| crystal | space group | system | theory | remark | result | experiment |
|---|---|---|---|---|---|---|
| HfZr2S6 | P-31m | - | GW (G₀W₀@HSE06) | - | theoretical bandgap energy 2.02 eV | - |
| Ga3BP4 | P-4m2 | - | DFT (PBEsol) | - | m_e* 0.32 mₑ | - |
| Na2Ga2OSe3 | C2 | - | SevenNet-0 (machine-learned potential) | - | E_f -1.10 eV/atom | - |
| trirutile zinc tantalate | - | -1.5% axial strain in the [001] direction | hybrid DFT (HSE06) | - | theoretical bandgap energy 4.51 eV | unstrained ZnTa2O6 (Pbcn): band gap 4.36 eV |
| LaAgCdP2 | P3m1 | - | DFT (r2SCAN) | - | hole conductivity effective mass (directional harmonic mean) 0.283 mₑ | - |
| K2GeBr4 | C2/m | - | DFT (r2SCAN) | - | volume per atom 32.0 Å3/atom | - |
| ordered Mg0.25Cd0.75Se0.25Te0.75 | Pmm2 | -1% axial strain in the [010] direction | PET-MAD-S 1.6 (machine-learned potential) | - | volume per atom 32.9 Å3/atom | - |
| K2MgI4 | I4/mmm | - | LAK | - | E_f -1.53 eV/atom | - |
| ordered Ga0.25Al0.75As | P-4m2 | - | sX-LDA | - | theoretical bandgap energy 1.80 eV | Ga0.25Al0.75As (alloy, F-43m): band gap 2.0 eV (300 K, indirect, Schottky barrier photoresponse) |
| Sr2Hf2ZrO8 | C2/m | - | hybrid DFT (HSE06) | - | volume per atom 15.2 Å3/atom | - |
| TiMn2Ga | Fm-3m | -1.2% equibiaxial strain in (001) | DFT (LDA) | doubtful | net magnetic moment μ 0.74 μ_B/atom | - |
| ordered Zr1.5Ti0.5InC | P3m1 | - | PBEsol+DMFT | - | largest paramagnetic-state d-shell local moment at long times 0.029 μB; maximum instantaneous local moment of a d shell 1.547 μB; mass enhancement m*/m 1.035 | - |
| ZnAl4As4S | R3m | +2.4% equibiaxial strain in (0001) | AM05 | - | strain-induced change in total energy 11.57 meV/atom; average in-plane normal stress (+ tensile, − compressive) 3.383 GPa | - |
| MgGa2GeN4 | I-4 | - | DD-r²SCANH | - | theoretical minimum direct band gap 3.727 eV | - |
| PdPtSn2S8 | P-1 | +2.4% biaxial strain in the (100) plane | HSE06+D3(BJ) | - | theoretical bandgap energy 0.90 eV | - |
| MgMnO2 | P4/mmm | - | HSE12s | not the ground state | volume per atom 10.1 Å3/atom | - |
| Rb2TaSCl5 | I4mm | - | WC | doubtful | m_e* 1.80 mₑ | - |
| W2IrCuAl2 | F222 | - | DFT (LDA) | doubtful: it includes the strain energy of another functional's geometry | E_f -0.10 eV/atom | - |
| Rb2AcYSe4 | P2/m | - | DFT (r2SCAN) | - | theoretical bandgap energy 2.55 eV | - |
| MgCdZn4Te6 | Pmm2 | - | DFT (r2SCAN) | - | volume per atom 30.5 Å3/atom | - |
| Ni3Sn | I4/mmm | - | DFT (r2SCAN) | - | density of states within about 0.2 eV of the Fermi energy 0.613 states/eV per atom; average band velocity magnitude at E_F 4.133 10⁵ m/s; Drude plasma energy ħω_p averaged over directions 5.161 eV; in-plane Drude plasma frequency 4.391 eV; free-carrier plasma energy in the c direction 6.429 eV; (ρλ)_avg over directions 9.347 10⁻¹⁶ Ω m² | - |
| SrGdO4 | Cm | - | LDA+U | doubtful: the cells may be in different spin or electronic states, so their differences needn't come from the stated change | density of states within about 0.2 eV of the Fermi energy 0.547 states/eV per atom | - |
| GdCuMnGe2 | I-4m2 | -1.2% equibiaxial strain in (100) | DFT (PBEsol) | without LO-TO splitting | highest Γ-point phonon frequency 277 cm^-1 | - |
| L12 PdCu3 | Pm-3m | - | PET-MAD-S 1.6 (machine-learned potential) | - | frequency of the lowest Γ-point optical mode (negative values denote imaginary frequencies) 132.5 cm^-1 | - |
| Zr4SbC2As | P-6m2 | - | PET-OMAD-S (machine-learned potential) | - | frequency of the lowest Γ-point optical mode (negative values denote imaginary frequencies) 91.50 cm^-1 | - |
| δ-AuSn | - | under uniaxial strain of +1% in the [0001] direction, other dimensions fixed | rev-vdW-DF2 | - | frequency of the lowest Γ-point optical mode (negative values denote imaginary frequencies) 47.77 cm^-1 | - |
| Tl7Sn3 | C2/m | - | DFT (PBEsol) | - | density of states within about 0.2 eV of the Fermi energy 0.421 states/eV per atom | - |
| Na2Pd3O4 | Immm | -2% uniaxial strain along [001] | DD-RSH-CAM | - | theoretical bandgap energy 2.81 eV | - |
| W5Pt | Cmmm | - | DFT (r2SCAN) | - | density of states within about 0.2 eV of the Fermi energy 0.846 states/eV per atom; G_VRH 89.55 GPa; isotropic Young's modulus in the Voigt–Reuss–Hill (VRH) scheme 245.2 GPa; Poisson's ratio (Voigt–Reuss–Hill average) 0.369; polycrystalline P-wave velocity 4.704 km s⁻¹; shear sound speed (polycrystalline) 2.144 km s⁻¹ | - |
| TiZn2Ga | P4/mmm | in the unit cell of VZn2Ga | HSE12s+SOC | - | density of states within about 0.2 eV of the Fermi energy 0.285 states/eV per atom; average band velocity magnitude at E_F 6.683 10⁵ m/s | - |
| InBiTa2O8 | P-1 | +1.6% equibiaxial strain in (001) | RS-DDH+SOC | - | theoretical bandgap energy 4.50 eV | - |
| Pt5Rh | P-62m | - | DFT (LDA) | doubtful: it includes the strain energy of another functional's geometry | E_f 0.08 eV/atom | - |